Within SG4, tetragonal Cd<sub>2</sub>Ag<sub>2</sub>La (I4/mmm) is found to have a V/N of 23.3 Å^3/atom.
AuAgSn4 (P4/mmm) was studied in PET-OMat-S (machine-learned potential), where its V/N equals 26.1 Å^3/atom.